{"formula": "N replacing O near the interface of an amorphous HfO2 layer on amorphous InGa3Zn2O8", "case": "distance to interface 1 = 0.6 Å, in a-InGa3Zn2O8, nearest neighbors 1 × Ga, 1 × Hf, 1 × Zn", "xc": "HSE06 hybrid DFT", "remark": "one site in one model; a metastable level; the glass itself may hold the carrier; this method missed its lab check", "E_t − E_v (0/-1), a-InGa3Zn2O8 [eV]": 2.42, "energy from the 0/-1 transition level up to the amorphous InGa3Zn2O8 CBM [eV]": 0.45, "E_t − E_v (0/-1), a-HfO2 [eV]": 1.87, "energy from the 0/-1 transition level up to the amorphous HfO2 CBM [eV]": 3.68}
{"formula": "Mg replacing Ga near the interface of an amorphous Al2O3 layer on amorphous InGa3Zn2O8", "case": "distance to interface 1 = 0.3 Å, in a-InGa3Zn2O8, O coordination number 4", "xc": "HISS", "remark": "one site in one model; the same calculation in HSE06 missed its lab check", "E_t − E_v (0/-1), a-InGa3Zn2O8 [eV]": 1.69}